DFT results

[r²SCAN+rVV10] C2H4 adsorbed on the fluorinated α-Al2O3(0001) surface with a bridging F density of 15.3 nm⁻², associative (non-dissociative) adsorption at 0.73 nm⁻²: E_def,surf = 0.00 eV, molecular deformation energy on adsorption = 0.00 eV, ΔE_int of the deformed adsorbate and slab = -0.18 eV, nonlocal dispersion contribution to the adsorption energy = -0.12 eV, ΔZPVE upon adsorption = 0.02 eV, highest harmonic ν̃ of the adsorbate = 3221 1/cm
[B2GP-PLYP-D3(BJ)//ωB97X-D3(BJ)] gas-phase dissociative ionization e⁻ + SnEt2Cl2 → SnEtCl2⁺ + C2H5 + 2 e⁻ (remark: not checked against measurements): thermochemical threshold at 0 K = 10.31 eV
[ωB97M-V//r²SCAN+rVV10] amorphous Si3N4 film surface with NH2 and NH site densities of 4.3 and 4.3 nm⁻², respectively, HCOOH adsorbed, 1.16 nm² supercell (remark: not checked against measurements; one patch of a glass that a learned potential made; the slab has a lower form): molecular ΔE_ads (negative for binding) = -0.91 eV
[HSE06-D3(BJ)//r²SCAN+rVV10 with a ωB97M-V cluster correction] Si(111), with one H on each top Si atom, reaction Si-H* + Si2Cl6 → Si-Si(SiCl3)Cl2* + HCl (ligand exchange on a hydrogen-ended surface; SiCl3 = trichlorosilyl), 1.15 nm² cell (remark: not checked against measurements): barrier height ΔE‡ referenced to the adsorbed reactant state = 2.69 eV, relative energy of the TS (separated reactants = 0) = 2.23 eV, reverse barrier height measured from the adsorbed product state = 2.06 eV, effective barrier with desorption included (largest climb from any state to a later one along the reaction path) = 2.69 eV